Relaxed structures from a DFT study of CH3N(CH3)CH2CHNCH adsorbed on Al-terminated NiAl(100)

They can include metastable forms and reference structures, such as a clean host or a free molecule. Learned potentials proposed many of the starting structures, and made any amorphous part.

A slab (Al48C5H10N2Ni36), relaxed in rev-vdW-DF2 with the first 48 atoms held:
101
Lattice="10.3862 0 0 -3.9947 9.5872 0 0 0 25" pbc="T T F"
Al 1.997 0.4 6
Al 5.992 1.198 6
Al -0.399 1.997 6
Al 3.595 2.796 6
Al 7.59 3.595 6
Al 1.198 4.394 6
Al 5.193 5.193 6
Al -1.198 5.992 6
Al 2.796 6.791 6
Al 6.791 7.59 6
Al 0.399 8.389 6
Al 4.394 9.188 6
Ni 0 0 7.44
Ni 3.995 0.799 7.44
Ni 7.989 1.598 7.44
Ni 1.598 2.397 7.44
Ni 5.593 3.196 7.44
Ni -0.799 3.995 7.44
Ni 3.196 4.794 7.44
Ni 7.19 5.593 7.44
Ni 0.799 6.392 7.44
Ni 4.794 7.19 7.44
Ni -1.598 7.989 7.44
Ni 2.397 8.788 7.44
Al 1.997 0.4 8.881
Al 5.992 1.198 8.881
Al -0.399 1.997 8.881
Al 3.595 2.796 8.881
Al 7.59 3.595 8.881
Al 1.198 4.394 8.881
Al 5.193 5.193 8.881
Al -1.198 5.992 8.881
Al 2.796 6.791 8.881
Al 6.791 7.59 8.881
Al 0.399 8.389 8.881
Al 4.394 9.188 8.881
Ni 0 0 10.321
Ni 3.995 0.799 10.321
Ni 7.989 1.598 10.321
Ni 1.598 2.397 10.321
Ni 5.593 3.196 10.321
Ni -0.799 3.995 10.321
Ni 3.196 4.794 10.321
Ni 7.19 5.593 10.321
Ni 0.799 6.392 10.321
Ni 4.794 7.19 10.321
Ni -1.598 7.989 10.321
Ni 2.397 8.788 10.321
Al -0.432 2.007 11.743
Al 3.602 2.799 11.749
Al 2.015 0.365 11.775
Al 6.008 1.211 11.773
Al 7.553 3.601 11.789
Al 1.176 4.428 11.758
Al 5.193 5.173 11.787
Al -1.218 6.009 11.796
Al 2.789 6.762 11.767
Al 6.823 7.598 11.787
Al 0.405 8.378 11.777
Al 4.437 9.202 11.75
Ni 1.572 2.416 13.021
Ni 4.805 7.19 13.144
Ni 2.5 8.794 13.147
Ni 3.993 0.814 13.188
Ni 0.068 0.085 13.262
Ni 8.022 1.581 13.296
Ni 5.487 3.153 13.301
Ni -0.846 4.004 13.258
Ni 3.142 4.701 13.312
Ni 7.182 5.641 13.337
Ni 0.762 6.398 13.301
Ni -1.547 7.952 13.422
Al 5.996 1.157 14.628
Al -0.34 2.022 14.632
Al 7.507 3.567 14.564
Al 1.171 4.417 14.643
Al 5.143 5.202 14.62
Al 2.841 6.809 14.571
Al 6.73 7.646 14.611
Al 0.527 8.449 14.581
Al 4.443 9.161 14.611
Al 2.06 0.367 14.703
Al 3.468 2.698 14.73
Al -1.192 5.934 14.755
C 2.088 1.809 16.106
N 0.802 2.48 16.1
C 0.794 3.865 16.58
H -1.331 3.6 16.821
N -0.984 5.677 16.891
H 0.986 6.461 17.017
H 2.498 1.694 17.128
C -0.537 4.269 17.195
H 7.349 5.208 17.182
H 1.641 4.033 17.265
H -0.319 7.654 17.284
H -2.622 6.934 17.386
C 0.003 6.62 17.476
C -2.284 5.905 17.575
H -0.526 4.17 18.3
H 0.071 6.456 18.566
H -2.168 5.751 18.661

A slab (Al48C5H10N2Ni36), relaxed in rev-vdW-DF2 with the first 48 atoms held:
101
Lattice="10.3862 0 0 -3.9947 9.5872 0 0 0 25" pbc="T T F"
Al 1.997 0.4 6
Al 5.992 1.198 6
Al -0.399 1.997 6
Al 3.595 2.796 6
Al 7.59 3.595 6
Al 1.198 4.394 6
Al 5.193 5.193 6
Al -1.198 5.992 6
Al 2.796 6.791 6
Al 6.791 7.59 6
Al 0.399 8.389 6
Al 4.394 9.188 6
Ni 0 0 7.44
Ni 3.995 0.799 7.44
Ni 7.989 1.598 7.44
Ni 1.598 2.397 7.44
Ni 5.593 3.196 7.44
Ni -0.799 3.995 7.44
Ni 3.196 4.794 7.44
Ni 7.19 5.593 7.44
Ni 0.799 6.392 7.44
Ni 4.794 7.19 7.44
Ni -1.598 7.989 7.44
Ni 2.397 8.788 7.44
Al 1.997 0.4 8.881
Al 5.992 1.198 8.881
Al -0.399 1.997 8.881
Al 3.595 2.796 8.881
Al 7.59 3.595 8.881
Al 1.198 4.394 8.881
Al 5.193 5.193 8.881
Al -1.198 5.992 8.881
Al 2.796 6.791 8.881
Al 6.791 7.59 8.881
Al 0.399 8.389 8.881
Al 4.394 9.188 8.881
Ni 0 0 10.321
Ni 3.995 0.799 10.321
Ni 7.989 1.598 10.321
Ni 1.598 2.397 10.321
Ni 5.593 3.196 10.321
Ni -0.799 3.995 10.321
Ni 3.196 4.794 10.321
Ni 7.19 5.593 10.321
Ni 0.799 6.392 10.321
Ni 4.794 7.19 10.321
Ni -1.598 7.989 10.321
Ni 2.397 8.788 10.321
Al 5.993 1.219 11.74
Al 4.403 9.148 11.738
Al 2.015 0.377 11.767
Al -0.363 1.992 11.752
Al 3.594 2.822 11.759
Al 7.586 3.645 11.801
Al 1.162 4.389 11.764
Al 5.213 5.215 11.805
Al -1.231 5.957 11.812
Al 2.808 6.821 11.758
Al 6.804 7.537 11.812
Al 0.366 8.397 11.773
Ni 8.027 1.585 13.016
Ni 0.798 6.411 13.147
Ni 4.043 0.869 13.203
Ni 1.626 2.415 13.227
Ni 5.611 3.197 13.214
Ni 3.143 4.847 13.157
Ni 2.368 8.875 13.22
Ni 6.396 9.544 13.201
Ni -0.845 3.837 13.361
Ni 4.821 7.192 13.377
Ni -1.633 7.88 13.367
Ni 7.175 5.57 13.54
Al 2.089 0.41 14.514
Al 4.314 9.251 14.541
Al 3.569 2.856 14.633
Al 1.208 4.425 14.6
Al 5.101 5.12 14.649
Al -1.107 5.893 14.65
Al 2.738 6.831 14.579
Al 0.406 8.385 14.601
Al 5.915 1.228 14.691
Al -0.285 1.882 14.704
Al 7.574 3.382 14.774
Al 6.744 7.712 14.776
N 8.287 0.723 16.123
C 7.234 1.711 16.131
C 9.596 1.153 16.58
N 6.509 8.236 16.89
H 6.985 2.067 17.148
H 4.392 8.065 17.093
H 1.147 0.471 17.207
H 5.294 6.518 17.21
H -1.771 8.053 17.163
C 0.104 0.118 17.29
H 9.497 1.995 17.29
H -2.702 6.544 17.413
C 5.3 7.585 17.475
C -2.697 7.632 17.576
H 10.243 0.097 18.372
H 5.329 7.69 18.573
H -2.748 7.838 18.66

A slab (Al48C5H10N2Ni36), relaxed in rev-vdW-DF2 with the first 48 atoms held:
101
Lattice="10.3862 0 0 -3.9947 9.5872 0 0 0 25" pbc="T T F"
Al 1.997 0.4 6
Al 5.992 1.198 6
Al -0.399 1.997 6
Al 3.595 2.796 6
Al 7.59 3.595 6
Al 1.198 4.394 6
Al 5.193 5.193 6
Al -1.198 5.992 6
Al 2.796 6.791 6
Al 6.791 7.59 6
Al 0.399 8.389 6
Al 4.394 9.188 6
Ni 0 0 7.44
Ni 3.995 0.799 7.44
Ni 7.989 1.598 7.44
Ni 1.598 2.397 7.44
Ni 5.593 3.196 7.44
Ni -0.799 3.995 7.44
Ni 3.196 4.794 7.44
Ni 7.19 5.593 7.44
Ni 0.799 6.392 7.44
Ni 4.794 7.19 7.44
Ni -1.598 7.989 7.44
Ni 2.397 8.788 7.44
Al 1.997 0.4 8.881
Al 5.992 1.198 8.881
Al -0.399 1.997 8.881
Al 3.595 2.796 8.881
Al 7.59 3.595 8.881
Al 1.198 4.394 8.881
Al 5.193 5.193 8.881
Al -1.198 5.992 8.881
Al 2.796 6.791 8.881
Al 6.791 7.59 8.881
Al 0.399 8.389 8.881
Al 4.394 9.188 8.881
Ni 0 0 10.321
Ni 3.995 0.799 10.321
Ni 7.989 1.598 10.321
Ni 1.598 2.397 10.321
Ni 5.593 3.196 10.321
Ni -0.799 3.995 10.321
Ni 3.196 4.794 10.321
Ni 7.19 5.593 10.321
Ni 0.799 6.392 10.321
Ni 4.794 7.19 10.321
Ni -1.598 7.989 10.321
Ni 2.397 8.788 10.321
Al 1.999 0.402 11.743
Al -1.183 5.973 11.746
Al 5.988 1.174 11.761
Al -0.403 2 11.762
Al 3.583 2.799 11.767
Al 7.581 3.628 11.753
Al 1.21 4.386 11.777
Al 5.188 5.221 11.79
Al 2.82 6.787 11.805
Al 6.757 7.591 11.781
Al 0.432 8.382 11.763
Al 4.378 9.177 11.789
Ni 5.575 3.177 13.146
Ni -1.569 7.978 13.082
Ni 7.97 1.671 13.167
Ni 1.591 2.346 13.199
Ni -3.982 9.576 13.219
Ni 3.978 0.75 13.259
Ni -0.833 3.985 13.271
Ni 3.231 4.805 13.335
Ni 7.237 5.68 13.261
Ni 0.808 6.386 13.265
Ni 2.394 8.755 13.34
Ni 4.757 7.204 13.45
Al 1.978 0.347 14.615
Al 6.001 1.24 14.584
Al -0.405 1.986 14.625
Al 3.592 2.752 14.608
Al 7.543 3.615 14.607
Al 1.191 4.318 14.553
Al 5.263 5.129 14.601
Al -1.188 5.996 14.613
Al 4.399 9.308 14.592
Al 6.769 7.626 14.724
Al 0.393 8.396 14.675
Al 2.74 6.775 14.752
N -1.284 7.079 16.233
C -2.42 7.812 16.311
C -0.013 7.69 16.62
H 0.679 5.659 16.817
N 2.402 6.864 16.892
H 2.276 8.983 17.038
H 2.86 4.806 17.161
C 0.944 6.658 17.205
H -2.462 8.531 17.15
H 3.907 8.307 17.299
H -0.197 8.524 17.32
H 4.242 5.921 17.374
C 2.834 8.153 17.489
C 3.168 5.781 17.564
H 0.857 6.606 18.309
H 2.655 8.133 18.579
H 2.981 5.809 18.651
